According to r2SCAN, Ru grain-boundary diffusion in the Σ = 11 (113)[11̄0] symmetric tilt GB of FCC Rh (remark: this method missed its lab check) has an activation energy including any defect formation (along [1-10]) of 2.55 eV. According to HSE06, a single Ni atom adsorbed on a free-standing 2H-MoS₂ monolayer at +4% biaxial strain has a highest stable charge of 1 e and a lowest stable charge of 0.00 e. At the PBEsol level, the band of the symmetric N-C stretch of CH3 bonded to N (3 modes per cell) at the reacting site after the step Ge-H* + Hf(NMe2)4 → Ge-Hf(NMe2)3* + HNMe2 on Ge(100)-(2×1) with the dangling bond of each dimer atom saturated by H (slab model with a cell area of 1.3 nm²) (remark: the product may have lower forms) shows a harmonic wavenumber (intensity-weighted mean) of 951 cm-1. At the r2SCAN level, a Si dangling bond (backed by two O and one Si) with added S near the interface of SiO2 on Si(001) (model 2) (0.9 Å deep in a-SiO₂, measured from interface 1) (remark: one site in one model; shallow levels aren't counted; a lower structure may be missing; the passivant also bonds to other atoms; includes a wider rearrangement of the stack; its rebonding leaves an atom further out short of a bond) shows a stable charge with the Fermi level at the VBM of Si of 0.00 e and a stable charge with the Fermi level at the CBM of Si of -1 e. According to ωB97M-V/SMD//B3LYP-D4, the aqueous cleavage of the Ti-N bond of Ti(OH)3-NHTi(OH)3 (a cluster model of the oxidised surface of a nitride of Ti) by two HF (with 3 extra waters treated explicitly, 1 mol L⁻¹ preassembled etchant, metal first coordinates the incoming group) (remark: this method missed its lab check; the metal has fewer neighbors than in many solids, so may react far more easily than its film; the metal may hold too few waters; ωB97M-V's barriers on metals are below measured ones; forms with a further bridge, which can be much lower, were left out) has a Gibbs energy barrier at 25 °C (largest rise from the reactants or any minimum reached first) of 33.5 kJ/mol and a log10 of the Eyring rate per bond in s⁻¹ (25 °C, 1 mol/L of preassociated etchant) of 6.9. According to DD-PBE0 on HSE06 geometries, the Si_B–Hᵢ complex in zinc-blende BN (charge +1, spin 1/2, about C3v symmetry, nucleus: N with 3 B at 1.56 to 1.59 Å and 1 Si at 1.70 Å, 1.97 Å from the atom with the most spin, mean of 3 alike) (remark: this charge is never the stable one) has an isotropic ¹⁴N hyperfine coupling a of 14.6 MHz, an axial ¹⁴N hyperfine coupling b (A∥ = a + 2b) of 3.43 MHz, a quadrupole coupling eQVzz/h of ¹⁴N of -0.59 MHz and a net spin on the atom (in its Voronoi cell) of 0.054 electrons. At the HSE06 level, the Ge_Si–Naᵢ complex in low quartz (SiO₂) (charge 0, spin 1/2, about C1 symmetry, nucleus: O with 1 Si at 1.60 Å, 1 Ge at 1.91 Å and 1 Na at 2.41 Å, 1.91 Å from the atom with the most spin) (remark: this charge is never the stable one) shows an isotropic ¹⁷O hyperfine coupling a of -125 MHz, an axial ¹⁷O hyperfine coupling b (A∥ = a + 2b) of -28.4 MHz, a quadrupole coupling eQVzz/h of ¹⁷O of 4.16 MHz, a field-gradient asymmetry η of 0.89, a net spin on the atom (in its Voronoi cell) of 0.175 electrons and a net s spin on the atom (in its PAW sphere) of 0.015 electrons. According to PBEsol, a CuInP₂S₆-type monolayer of CuBiP₂Se₆ (up-polarized, optimized from a polar initial structure) (remark: not checked against measurements; another form is lower than the polar one) has a valence band maximum relative to the vacuum above of -5.463 eV and a conduction band minimum relative to the vacuum above of -4.193 eV. At the r2SCAN level, the C_Si–Ge_Si complex in 4H-SiC (4H stacking, defect charge 0, Si site with 4×C at 1.89 to 1.90 Å plus Si site with 4×C at 1.88 to 1.89 Å) (remark: such values missed their lab check) shows an initial-state C 1s binding-energy shift from the perfect crystal (one atom 3.1 Å from the defect's centre, the higher in value of 2 sorts there) of 0.75 eV, an initial-state Si 2p binding-energy shift from the perfect crystal (one atom 3.4 Å from the defect's centre) of 0.01 eV, an initial-state C 1s binding-energy shift from the perfect crystal (one atom 3.9 Å from the defect's centre) of 0.13 eV, an initial-state Si 2p binding-energy shift from the perfect crystal (mean over 3 atoms 4.0 Å from the defect's centre) of 0.00 eV and an initial-state Si 2p binding-energy shift from the perfect crystal (one atom 4.5 Å from the defect's centre) of -0.02 eV. According to r2SCAN-D4//ωB97X-D3(BJ), the gas-phase abstraction Ni(EtCp)2 + CH3 → Ni(cyclo[C(CHCH3)CHCHCHCH])(EtCp) + CH4 (remark: the same calculation in ωB97M-V missed its lab check on transition metals' reaction enthalpies) has a reaction enthalpy at 298 K of -102.6 kJ/mol. According to a collision-limit estimate on ωB97M-V//PBE0-D3(BJ), the gas-phase reaction Rh(iPr-amd)3 → Rh(iPr-amd)2 + iPr-amd (iPr-amd: N,N'-diisopropylacetamidinato) (remark: not checked against measurements) has a log10 of an upper bound on the high-pressure rate constant in s⁻¹ (300 °C) of -1.4 and a log10 of an upper bound on the high-pressure rate constant in s⁻¹ (400 °C) of 2.3. At the HSE06 ΔSCF on r2SCAN+rVV10 geometries level, a C atom (bonded to 3 H and C; C-C 1.54 Å) of intact adsorbed AlEt3 on (0001) face of beta-Si₃N₄ bearing 6.0 OH and 6.0 NH species per square nanometre (adsorbed at an areal density of 0.67/nm²) (remark: its lab check passed, but had no case like this; the surface is metastable, as it has a lower form) shows a core-level C 1s binding energy (from the vacuum level of the adsorbate-free surface, calibrated to one measured line) of 289.18 eV.